Calculated properties

According to r2SCAN, Sc₂Co₂Ga₃ [No. 12] has a slope of ln(magnetic moment) vs. ln(volume) of 9.20 and a bulk modulus under hydrostatic loading of 111 GPa.
According to r2SCAN+U, Mn₃O₅F [No. 2] has a slope of ln(magnetic moment) vs. ln(volume) of 0.44 and a bulk modulus under hydrostatic loading of 202 GPa.